Within r2SCAN, AlGa2Fe6 [Cm, #8] is found to have a magnetization M of 1.66 μ_B/atom. MoYO3 [Pnma, #62] was studied in r2SCAN, where its min. optical phonon freq. (Γ point) equals 58 cm^-1. A (110)-oriented surface of Rh3B [Pnma, #62] was studied in r2SCAN, where its surface energy σ equals 2.27 J m⁻². Within r2SCAN, the (001) surface of La6Fe9Al5 [I4/mcm] is found to have a r2SCAN molecular adsorption energy of N2 of -3.73 eV. Within r2SCAN, a (310)-oriented surface of MoNb5 [C2/m, #12] is found to have a vacuum work function of 3.99 eV. Within r2SCAN, Al2Ca4Si2O11 [C2, #5] is found to have a heat of formation of -3.30 eV/atom. HgCu2GeTeS3 [Cm, #8] was studied in r2SCANh, where its Eg (r2SCANh) equals 0.75 eV. Within r2SCAN, a (130)-oriented surface of AlNi3La3 [Cmcm, #63] (non-spin-polarized) is found to have a surface energy σ of 0.93 J m⁻². Within r2SCAN, a (112)-oriented surface of AlCo2Gd2 [Immm, #71] is found to have a surface energy σ of 1.25 J m⁻². A (110)-oriented surface of Ga2Th [I41/amd, #141] was studied in r2SCAN, where its vacuum work function equals 3.80 eV. Within the study of a defect (r2SCAN, against HSE06's band edges), Sr on Sc's site in Bi3ScO6 [R-3] is found to have a defect formation energy E_f (EF at midgap, most favorable chemical potentials) of 0.15 eV. Within HSE06, wollastonite (CaSiO3) [P-1, #2] is found to have a computed energy gap of 6.65 eV. Within r2SCAN, a (100)-oriented surface of pyrochlore Ti2Y2O7 is found to have a surface energy σ of 1.76 J m⁻². Within HSE06, ordered AgGa0.5Al0.5O2 [Pc, #7] is found to have a computed Eg (direct) of 2.31 eV, a computed band gap with SOC of 2.11 eV, a ρ of 5.87 g cm⁻³ and a decomposition energy (negative if stable) of 46 meV atom⁻¹. V-phase AlSc2Si2 was studied in r2SCAN, where its elongation of the crystal's equilibrium form equals 1.22, its particle flatness (Wulff model) equals 1, its largest {hkl} Wulff area fraction equals 37 %, its area-weighted mean surface energy from the Wulff construction equals 1.37 J m⁻², its formation energy E_f of 5 nm NPs equals -0.551 eV/atom and its sphericity of the Wulff shape equals 0.95. Within r2SCAN, a dilute Cd solute in rock-salt TiN [Fm-3m] is found to have a solution energy of Cd on the Ti site of 3.17 eV, an enthalpy of solution of Cd substituting for Ti at the solubility limit of 3.17 eV, a relaxation volume of Cd on the Ti site of 6.8 Å3 and a Cd_Ti–vacancy binding energy of 0.05 eV.